{"compound": "Al2Ti", "space_group": "Cmmm", "system": "0.2 at.% Al excess, a < b", "method": "RPBE + transition-state theory with r2SCAN vibrations", "remark": "the same calculation in r2SCAN missed its lab check on diffusion in compounds; may not be converged with the cell's size; a lower path may exist", "Arrhenius activation energy at 300 °C of the net-transport (not tracer) diffusivity of whole formula units (along b) [eV]": 2.73, "log10 of the net-transport (not tracer) diffusivity of whole formula units in cm²/s at 100 °C (along b)": -40.8, "log10 of the net-transport (not tracer) diffusivity of whole formula units in cm²/s at 300 °C (along b)": -28.0, "log10 of the net-transport (not tracer) diffusivity of whole formula units in cm²/s at 400 °C (along b)": -24.4}
{"compound": "pristine Ru(0001)", "system": "H2O adsorbed on a full inhibitor layer of benzaldehyde (bound by benzaldehyde → C7H5O* + ½ H2; 2.5 per nm²), lateral cell area: 1.57 nm²", "method": "transition-state theory on rev-vdW-DF2//r2SCAN+rVV10", "remark": "r2SCAN+rVV10 missed its lab check on layers' densities and losses; includes a rearrangement of the surface", "Arrhenius activation energy of molecular desorption (250 °C) [eV]": 0.48, "log10 of the rate constant of molecular desorption in s⁻¹ (150 °C)": 11.6, "log10 of the rate constant of molecular desorption in s⁻¹ (250 °C)": 12.7}
{"compound": "loss of one H atom from adsorbed CNH to the Ir(111) surface, leaving CN* and H*", "method": "harmonic transition-state theory on optB88-vdW//rev-vdW-DF2", "remark": "the same calculation in rev-vdW-DF2 missed its lab check on barriers", "log10 of the forward rate constant in s⁻¹ (200 °C)": -1.4, "log10 of the forward rate constant in s⁻¹ (300 °C)": 0.8, "log10 of the forward rate constant in s⁻¹ (400 °C)": 2.4, "log10 of the backward rate constant in s⁻¹ (300 °C, per site at unit coverages)": 4.8}
{"compound": "α-cristobalite SiO2(101) with 4.9 single silanols per nm²", "system": "Cl atom (in Cl3HMoO; bonded to Mo; one of 3 alike) of the adsorbed product of the step O-MoCl4* + H2O → O-MoCl3(OH)* + HCl (earlier: MoCl5 binds at O-H and loses Cl as HCl), coverage 0.61 per nm²", "method": "HSE06 ΔSCF on r2SCAN+rVV10 geometries", "remark": "not checked against measurements; the product may have lower forms", "core-level Cl 2p3/2 binding-energy shift (relative to Cl bonded to H in gaseous HCl) [eV]": -2.70}
{"compound": "pentatungsten trisilicide (W5Si3)", "space_group": "I4/mcm", "system": "vacant Si site, Si site with multiplicity 4 and Wyckoff letter a", "method": "r2SCAN + dilute-defect thermodynamics", "remark": "not checked against measurements", "effective formation energy at low temperature (stoichiometric crystal) [eV]": 0.78}
{"compound": "the gas-phase ion-pair formation e⁻ + O2 → O⁺ + O⁻ + e⁻", "system": "parent molecule: oxygen", "method": "PBE0-D3(BJ)//ωB97X-D3(BJ)", "remark": "not checked against measurements", "thermochemical threshold energy at 0 K [eV]": 17.74}
{"compound": "NH2* + O* -> NH* + OH* step on the Si-terminated Mo3Si(110) slab", "method": "RPBE//rev-vdW-DF2", "remark": "a lower minimum lies just before the saddle", "activation barrier from the separately adsorbed reactants [eV]": 0.66}
{"compound": "Ru monomer on Co(0001) with a quarter of the first-layer atoms replaced by Ge", "method": "RPBE", "remark": "functionals disagree on its spin; the added element's arrangement is assumed", "energy change on exchange with a surface atom [eV]": -1.474}
{"compound": "β-silicon nitride", "space_group": "P6_3/m", "system": "N self-interstitial, charge +1, C1 symmetry, local vibrational mode: the highest of 2, mainly a stretch of N-N", "method": "PBEsol at r2SCAN's lattice", "remark": "the structure may be metastable in r2SCAN", "harmonic wavenumber [cm-1]": 1540}
{"compound": "a Si dangling bond (backed by two Si and one O) with P in place of the Si near the interface of Al2O3 on Si(001)", "system": "0.6 Å into the Si from interface 2, the lower (001) face of Si against Al2O3", "method": "hybrid DFT (HSE06)", "remark": "one site in one model; this method missed its lab check", "isotropic P-31 hyperfine coupling of the atom with the most spin (charge state -1) [MHz]": 121.5}
{"compound": "amorphous phase of In-Ga-Zn-O with 5:1:3 cation stoichiometry", "system": "O atom (bonded to 2 In, 1 Ga and 1 Zn; 2.85 Å from the defect) at an O vacancy (charge +2; the missing O was bonded to 1 In, 1 Ga and 2 Zn; nearest metals Zn at 2.0 Å, Zn at 2.3 Å, In at 2.6 Å, Ga at 2.9 Å and Ga at 3.2 Å)", "method": "LAK on r2SCAN geometries", "remark": "such values missed their lab check; a learned potential made the glass; includes a lasting rearrangement of the glass; the sign means little, as η is near 1", "quadrupole coupling C_Q of ¹⁷O [MHz]": 2.41}
{"compound": "cleavage of surface-bound AlBr into adsorbed Al and Br atoms on the Al-terminated (110) facet of Al3Ta", "method": "RPBE//rev-vdW-DF2", "remark": "the saddle is mainly another motion than the bond's breaking", "energy of the transition state relative to the gas-phase reactant [eV]": -1.13}